{"formula": "tetragonal Zr3Re2In", "sg": "P4/mmm", "xc": "DFT (r2SCAN)", "formation energy [eV per atom]": -0.35}
{"formula": "Au2BrCl", "sg": "I41md", "xc": "r2SCAN+rVV10", "formation energy [eV per atom]": -0.20}
{"formula": "Ba3Ir2H12", "sg": "P-3m1", "xc": "DFT (r2SCAN)", "formation energy [eV per atom]": -0.67}
{"formula": "orthorhombic BaCaZnP2", "sg": "Cmc2_1", "xc": "DFT (r2SCAN)", "formation energy [eV per atom]": -1.16}